cubic PtTiNb6 [Pm-3, cubic]
functional: DFT-PBEsol
E_form: -0.22 eV/atom

orthorhombic ZnHg4S2Se3 [Imm2, orthorhombic]
functional: PET-OMat-S (machine-learned potential)
E_form: -0.27 eV/atom

rhombohedral AlKSe2 [R-3m, rhombohedral]
functional: BEEF-vdW
E_form: -1.01 eV/atom

monoclinic Al3GaN2As2 [Cm, monoclinic]
functional: MACE-MPA-0 (machine-learned potential)
remark: doubtful: it relaxed to a cell whose proportions differ from the given one's by over 8%
E_form: -0.60 eV/atom

PbAu2ZnGa [P3m1]
functional: BEEF-vdW
E_form: -0.09 eV/atom

rhombohedral InLuTe2 [R3m, rhombohedral]
functional: DFT-r2SCAN
E_form: -1.06 eV/atom

monoclinic InKCs2BrCl3 [Pm, monoclinic]
functional: revTPSS
remark: doubtful: it includes the strain energy of another functional's geometry
E_form: -1.65 eV/atom

tetragonal Zn3RuY4 [P4/mmm, tetragonal]
functional: DFT-PBEsol
E_form: -0.35 eV/atom

orthorhombic Cd2SrO3 [Immm, orthorhombic]
functional: DFT (LDA)
E_form: -1.83 eV/atom

monoclinic ZrGeO4 (zirconium germanate) [C2/m, monoclinic]
functional: TM
remark: doubtful: it includes the strain energy of another functional's geometry
E_form: -2.54 eV/atom

trigonal AlWC2 [P3m1, trigonal]
functional: DFT-HSE06
E_form: 0.35 eV/atom

tetragonal Nb5Ta3 [P4/mmm, tetragonal]
functional: DFT-PBEsol
E_form: 0.00 eV/atom

tetragonal ZrHf2C2N [I4mm, tetragonal]
functional: AM05
remark: doubtful: it includes the strain energy of another functional's geometry
E_form: -1.30 eV/atom

triclinic Hg2SiSeS3 [P1, triclinic]
functional: DFT-r2SCAN
E_form: -0.44 eV/atom

ScLa [P4/nmm]
functional: mBEEF
E_form: 0.07 eV/atom

tetragonal Hg5S3Te2 [I-4m2, tetragonal]
functional: DFT-PBEsol
E_form: -0.16 eV/atom